Simulation summary

NH2CH2CH2N(ads) → NHCH2CH2N(ads) + H(ads) on NiAl(110) with mixed Al/Ni termination
functional: r2SCAN+rVV10//rev-vdW-DF2
remark: the same calculation in rev-vdW-DF2 missed its lab check
activation energy (E_a) relative to the adsorbed reactant state: 1.13 eV

the reaction SiI2N(CH3)2* → N(CH3)2* + SiI2* on Si-terminated TaSi2(10-12)
functional: RPBE//rev-vdW-DF2
activation energy (E_a) relative to the adsorbed reactant state: 0.68 eV

SiHOH* → SiOH* + H* on Ru/Si-terminated RuSi(110) with the CsCl structure
functional: RPBE//rev-vdW-DF2
activation energy (E_a) relative to the adsorbed reactant state: 0.62 eV

N2H4* dissociation to 2 NH2* on Ru(0001)
functional: rev-vdW-DF2
remark: this method missed its lab check
activation energy (E_a) relative to the adsorbed reactant state: 0.31 eV
E_TS relative to the gas-phase reactant: -1.43 eV